Calculated properties

| Crystal | Case | Functional | Remark | Stable charge with the Fermi level at the VBM of monoclinic HfO2 [e] | Stable charge with the Fermi level at the CBM of monoclinic HfO2 [e] |
|---|---|---|---|---|---|
| near-interface O interstitial in the m-HfO2(001)/a-SiO2 stack | 0.1 Å deep in the amorphous SiO2 measured from interface #2, number of Si bonds 2 for charge 0 e and 2 for charge -2 e | HSE06 | one site in one model; shallow levels aren't counted; includes a wider rearrangement of the stack; the defect moves or rebonds away from this site; its depth differs with its charge | 0.00 | -2 |